Computed values

C (carbon) (Fd3̄m), Li(C), charge -1, spin 1, about Cs symmetry, nucleus: C with 3 C at 1.49 Å and 1 Li at 1.81 Å, with the most spin, mean of 2 alike by DD-PBE0 on HSE06 geometries => carbon-13 contact hyperfine coupling 59.7 MHz, dipolar part of the ¹³C hyperfine interaction, (A∥ − A_iso)/2 27.0 MHz, ∫(ρ↑ − ρ↓) dV over the atom's Voronoi cell 0.443 electrons
4H-silicon carbide (P6₃mc), Auᵢ, 4H polytype, charge 0, spin 1/2, about C1 symmetry, nucleus: C with 3 Si at 1.81 to 1.90 Å and 1 Au at 2.01 Å, 2.43 Å from the atom with the most spin by PBEsol on HSE06 geometries (remark: this charge is never the stable one) => carbon-13 contact hyperfine coupling 17.9 MHz, dipolar part of the ¹³C hyperfine interaction, (A∥ − A_iso)/2 6.98 MHz, ∫(ρ↑ − ρ↓) dV over the atom's Voronoi cell 0.070 electrons